First-principles data

r2SCAN gives rhombohedral YReFe2B2 (R-3m, rhombohedral) a compression modulus of 165 GPa.
r2SCAN predicts that orthorhombic NaTa3O5F (Immm, orthorhombic) has a compression modulus of 180 GPa.
r²SCAN+rVV10 predicts that HgZnAs4 (Pc) has a compression modulus of 58 GPa.
r2SCAN gives Nb3Cr (Pm-3n) a compression modulus of 161 GPa.